Calculated properties

At the GW (G0W0 from r2SCAN) level, GaIn2Na3O6 [No. 162] (+1% strain applied along the [0001] axis) shows a theoretical lowest direct bandgap of 4.105 eV.
At the LDA (VWN) level, indium monoxide (InO) [No. 139] (biaxially strained by +2% in the (001) plane) (remark: doubtful: the gap is so narrow that the bands may be crossed or inverted) shows a theoretical lowest direct bandgap of 0.107 eV.
According to hybrid DFT (HSE06), CsBrF2 [No. 166] has a theoretical lowest direct bandgap of 4.996 eV.
According to GAM, ordered Mg0.5Zn0.5InF3 [No. 225] has a theoretical lowest direct bandgap of 2.812 eV.
At the GW (G0W0 from HSE06) level, CaCuTeF [P4/nmm] (+1.5% biaxial strain in the (001) plane) shows a theoretical lowest direct bandgap of 2.777 eV.
According to DFT (r2SCAN), Al4Ga2P3Sb3 [No. 156] (at the lattice parameters of Ga2Al4P3As3) (remark: doubtful: the gap is so narrow that the bands may be crossed or inverted) has a theoretical lowest direct bandgap of 0.168 eV.
According to SCAN+rVV10, ordered In0.25Ga0.75Te0.5Se0.5 [No. 160] (biaxially strained by +0.5% in the (0001) plane) has a theoretical lowest direct bandgap of 0.347 eV.
At the hybrid DFT (HSE06) level, SnGeSi4 [No. 119] (applied [110]–[001] shear of +1.2%) shows a theoretical lowest direct bandgap of 0.849 eV.
According to HISS, BeCdSn2SbAs3 [Cm] (-3.6% biaxial strain in the (001) plane) has a theoretical lowest direct bandgap of 0.792 eV, an elastic strain energy of 23.07 meV/atom and an average of the two in-plane principal stresses (tension taken as positive) of -4.106 GPa.
At the r2SCAN0 level, AgCdPO4 [I-4] (on the lattice of NaCdPO4) shows a theoretical lowest direct bandgap of 4.617 eV.
At the hybrid DFT (HSE06) level, LaInSe3 [P21/m] shows a theoretical lowest direct bandgap of 1.877 eV and a directionally averaged hole effective mass (harmonic mean) of 0.687 mₑ.
At the revPBE0 level, Ag2GeS2Te [No. 44] shows a theoretical lowest direct bandgap of 1.668 eV.